First-principles data

At the DFT-HSE06 level, Ni_{Al} in w-aluminum nitride (charge 0, spin 3/2, about C3v symmetry, nucleus: N with 4 Al at 1.89 to 1.90 Å, 4.78 Å from the atom with the most spin, mean of 9 alike) shows a principal ¹⁴N hyperfine value (smallest in size) of 0.24 MHz, a principal ¹⁴N hyperfine value (middle in size) of 0.25 MHz, a principal ¹⁴N hyperfine value (largest in size) of 0.84 MHz and a core-polarization part of the isotropic ¹⁴N hyperfine coupling of -0.14 MHz.